DFT results

| Formula | Space group | Case | Method | Remark | Result |
|---|---|---|---|---|---|
| Suzuki-type MgLi6Cl8 | Fm-3m | V_Cl[0] center (5-fold site), 30-atom simulation cell | r2SCAN meta-GGA | - | net spin moment of the cell 1 μB; largest spin moment on one atom 0.060 μB |
| Cr2MgO4 | I4_1/amd | V_Cr[0] center, 28-atom simulation cell | DFT (PBEsol) | - | net spin moment of the cell 2.053 μB; largest spin moment on one atom 2.651 μB |
| rutile MgF2 | - | S_F center, 1-in-16 doping, with +1.5% equibiaxial strain parallel to (001) | PBE+D3(BJ) | - | net spin moment of the cell 1 μB; largest spin moment on one atom 0.969 μB |
| ZnMg6O7 | C2/m | Sb_Mg center (site 3 of 3), 1-in-18 replacement | DFT (PBE) | - | net spin moment of the cell 1 μB; largest spin moment on one atom 0.513 μB |
| TiZr2SiO8 | I-4m2 | La_Zr center (site 1 of 2), 1-in-6 replacement | DFT (PBE) | doubtful | net spin moment of the cell 0.456 μB; largest spin moment on one atom 0.044 μB |
| cubic BaF2 | Fm-3m | Li_i[0] center, 24-atom simulation cell | DFT (PBEsol) | doubtful | net spin moment of the cell 0.185 μB; largest spin moment on one atom 0.004 μB |
| CuBa2O2Br | R-3m | V_Ba[0] center, 24-atom simulation cell | DFT (PBE) | - | net spin moment of the cell 2 μB; largest spin moment on one atom 0.256 μB |
| Cu2CdTiS4 | I-42m | neutral Ti interstitial, 32-atom cell | r2SCAN meta-GGA | doubtful: the moment doesn't fit the electron count, so bands are partly filled on this k-mesh | net spin moment of the cell 1.778 μB; largest spin moment on one atom 0.423 μB |
| ordered Hf0.5Ti0.5SSe | P3m1 | P_Se center (next to 3 Hf), 1-in-8 replacement | r2SCAN+D3(BJ) | doubtful | net spin moment of the cell 0.220 μB; largest spin moment on one atom 0.029 μB |
| ordered YTa0.5Nb0.5O4 | C2 | H_i[0] center, 24-atom simulation cell | AM05 | - | net spin moment of the cell 1 μB; largest spin moment on one atom 0.331 μB |
| CoSe | P-3m1 | Sb_Co center, 1-in-18 replacement | r2SCAN meta-GGA | doubtful | net spin moment of the cell 21.79 μB |
| Ga2BiYO6 | R3 | V_Ga[0] center (site 1 of 2), 30-atom simulation cell | DFT (PBE) | - | net spin moment of the cell 0.987 μB; largest spin moment on one atom 0.140 μB |